Simulation summary

According to ωB97M-V//ωB97X-D3(BJ), gaseous Ti(NH2)(NMe2)2 (name: amidobis(dimethylamido)titanium) has an E(cation, optimized) − E(cation, neutral geometry) of -0.25 eV.
At the ωB97M-V//ωB97X-D3(BJ) level, gaseous tBuI (name: tert-butyl iodide) shows an E(cation, optimized) − E(cation, neutral geometry) of -0.15 eV.
At the ωB97M-V//ωB97X-D3(BJ) level, gaseous Pd(OAc)2 (name: bis(acetato)palladium) shows an E(cation, optimized) − E(cation, neutral geometry) of -0.11 eV and an energy of the optimised anion relative to the vertically formed anion of -1.23 eV.
According to ωB97M-V//ωB97X-D3(BJ), gaseous TaCl(NMe2) (name: chloro(dimethylamido)tantalum) (remark: a ground state's spin is unsure; spin-contaminated) has an E(cation, optimized) − E(cation, neutral geometry) of -0.17 eV and an energy of the optimised anion relative to the vertically formed anion of -0.12 eV.
At the ωB97M-V//ωB97X-D3(BJ) level, gaseous GeOF (name: fluorooxogermanium) (remark: spin-contaminated) shows an E(cation, optimized) − E(cation, neutral geometry) of -0.89 eV.
At the ωB97M-V//ωB97X-D3(BJ) level, gaseous PdI (name: palladium monoiodide) (remark: a ground state's spin is unsure) shows an E(cation, optimized) − E(cation, neutral geometry) of 0.00 eV.
According to ωB97M-V//ωB97X-D3(BJ), gaseous ReF3 (name: rhenium trifluoride) has an E(cation, optimized) − E(cation, neutral geometry) of -0.10 eV and an energy of the optimised anion relative to the vertically formed anion of -1.18 eV.
At the ωB97M-V//ωB97X-D3(BJ) level, gaseous Nb(O)Me3 (name: trimethyloxoniobium) shows an E(cation, optimized) − E(cation, neutral geometry) of -0.84 eV and an energy of the optimised anion relative to the vertically formed anion of -0.57 eV.